{"compound": "a Ge dangling bond (backed by two Ge and one Si) with added SH near the interface of SiO2 on relaxed Si0.25Ge0.75(001)", "system": "0.5 Å into the Si0.25Ge0.75 from interface 2", "method": "TASK", "remark": "one site in one model; one charge is only metastable; a lower structure may be missing; the passivant also bonds to other atoms; its depth differs with its charge; the same calculation in HSE06 missed its lab check", "transition level above valence band of Si0.25Ge0.75 (+2/0) [eV]": -1.15}
{"compound": "O vacancy capturing one H in amorphous Sn-Zn-O (Sn:Zn = 1:2)", "method": "DD-PBE0", "remark": "a learned potential made the glass; not checked against measurements", "standard deviation over sites of the reaction energy per H of filling the vacancy from H2 gas (charge 0 when empty and +1 when filled, Fermi level at the conduction band minimum) [eV]": 0.29, "standard deviation over sites of the reaction energy per H of filling the vacancy from H2 gas (charge +2 when empty and +1 when filled, Fermi level at the conduction band minimum) [eV]": 0.44}
{"compound": "AlN(0001) with 3/4 ML of F (1 ML = one per top-layer Al atom)", "system": "O atom (bonded to H and C, and to Al of the surface; donating an H bond to F) of intact adsorbed acetylacetone (enol), at a coverage of 1.00/nm²", "method": "PBEsol ΔSCF on r2SCAN+rVV10 geometries", "remark": "its lab check passed, but had no case like this; the slab has an unscreened polarization field; the slab's own field lowers the top's lines by roughly 0.55 eV against the substrate's; a bond of the surface opens", "core-level O 1s binding energy (from the vacuum level of the adsorbate-free surface, calibrated to one measured line) [eV]": 540.46}
{"compound": "silicon–oxygen bond rupture by HF together with a second HF in water for the Si(CH3)2(OH)–OSi(OH)3 cluster representing a low-k organosilicate", "system": "associative reaction path, 1 M etchant as a preformed complex, 3 added explicit waters", "method": "ωB97M-V/C-PCM//B3LYP-D4", "remark": "this method missed its lab check", "Gibbs energy barrier at 25 °C (largest rise from the reactants or any minimum reached first) [kJ/mol]": 69.7, "log10 of the Eyring rate per bond in s⁻¹ (25 °C, 1 mol/L of preassociated etchant)": 0.6}
{"compound": "surface reaction CHCHCCHCHCHC_ads → CCHCHCHC_ads + C2H2_ads over Pt(111)", "method": "rev-vdW-DF2", "C-C distance in the transition state (breaking bond) [Å]": 2.05, "magnitude of the transition state's imaginary frequency (rigid slab) [cm-1]": 503, "net Bader charge on the adsorbate in the transition state [e]": -0.38, "zero-point correction to the forward barrier [eV]": -0.10}
{"compound": "ZB AsGa", "system": "V_As, net charge +1 e", "method": "PBEsol (partly with r2SCAN force constants) + T-matrix", "remark": "not checked against measurements; the defect's scattering is probably a little low; a charged defect's resonance can depend on the cell's size; a lower structure may have been missed; this charge state may not be the stable one", "lowest resonant phonon-scattering frequency (sharp or broad, from the scattering phase shifts) [THz]": 1.4}
{"compound": "beta-N4Si3", "space_group": "#176", "system": "Nb(Si), charge -1, spin 1, about Cs symmetry, nucleus: Si with 4 N at 1.67 to 1.76 Å, 3.02 Å from the atom with the most spin, mean of 2 alike", "method": "DD-PBE0 on HSE06 geometries", "net spin on the atom (in its Voronoi cell) [electrons]": 0.034}
{"compound": "sapphire (Al2O3)", "system": "Ge(Al)–Ca(Al) center, charge +1, spin 1/2, about C1 symmetry, nucleus: Al with 6 O at 1.80 to 2.18 Å, 2.18 Å from the atom with the most spin", "method": "HSE", "remark": "the isotropic part lacks core polarization", "principal ²⁷Al hyperfine value (smallest in size) [MHz]": -22.3, "principal ²⁷Al hyperfine value (middle in size) [MHz]": -23.5, "principal ²⁷Al hyperfine value (largest in size) [MHz]": -24.1}
{"compound": "a-Hf2Si2O5N2", "system": "reaction Si-O + HBr → Si-Br + H-O of one molecule with one Si-O bond, for one 1.61 Å Si–O bond selected for low transition-state energy, attacked Si coordinated by 3 O and 1 N, leaving O by 2 Si, Si–O–Si angle 176°", "method": "PBE0-D3(BJ) on r2SCAN+rVV10 geometries", "remark": "not checked against measurements; a learned potential made the glass; other bonds change too; the search is unsure in glasses with a metal", "energy of the molecule beside the bond before it reacts (relative to the free gas and the empty glass) [eV]": 0.45}
{"compound": "c-BN", "system": "Pt(B)", "method": "HSE", "zero phonon line (hole capture at charge -1) [eV]": 3.56, "relaxation energy (hole capture at charge -1) [eV]": 0.51, "mean phonon energy (hole capture at charge -1) [meV]": 118, "lower bound on the Huang Rhys factor (hole capture at charge -1)": 4.3, "classical barrier to nonradiative capture (hole capture at charge -1) [eV]": 4.54, "emission peak if radiative (hole capture at charge -1) [eV]": 3.05}
{"compound": "HfNBr2* + H* -> HfNBr* + HBr* on Hf/N-terminated HfN (100)", "method": "harmonic transition-state theory on optB88-vdW//rev-vdW-DF2", "remark": "the same calculation in rev-vdW-DF2 missed its lab check on barriers; freeing the products takes more than this barrier; a much lower path may exist; the path's real top is probably higher; only an estimate, as no saddle converged; a reactant or product has no intact minimum", "log10 of the forward rate constant in s⁻¹ (200 °C, per site at unit coverages)": -20.3, "log10 of the forward rate constant in s⁻¹ (300 °C, per site at unit coverages)": -14.3, "log10 of the forward rate constant in s⁻¹ (400 °C, per site at unit coverages)": -10.0}
{"compound": "out-diffusion of O toward the Si/Ti-terminated C54 TiSi2(131) surface", "system": "axes a < b < c, the most weakly bound atom of an adsorbed layer of 5.4 O atoms/nm² (4 per cell), with the others left on the surface, from its most stable site up to 2.15 Å deep to that on the surface", "method": "r2SCAN+rVV10 + harmonic transition-state theory on rescaled rev-vdW-DF2 geometries and vibrations", "remark": "not checked against measurements; metastable, as a structure with another adatom moved lies lower; a lower route may have been missed; the saddle leads to a state with another adatom moved", "log10 of the rate constant in s⁻¹ (200 °C)": 11.6, "log10 of the rate constant in s⁻¹ (300 °C)": 11.9, "log10 of the rate constant in s⁻¹ (400 °C)": 12.0}